First-principles data

crystal	case	method	remark	minimum Ta-O distance between adsorbate Ta and surface O [Å]	shortest H···I hydrogen-bond distance (surface O-H donor) [Å]	largest change in I-Ta bond length on adsorption [Å]
adsorbed TaI5 on hydroxylated alpha-Al2O3(0001), 15.3 bridging OH/nm²	intact molecule, surface coverage 0.73 nm^-2	r²SCAN+rVV10	a bond of the surface opens	1.82	2.22	0.216